DFT results

Crystal & Space group & Functional & ΔEf [eV per atom] \\
\hline
tetragonal TiBeGe & P4/nmm, no. 129 & r2SCAN+rVV10 & -0.43 \\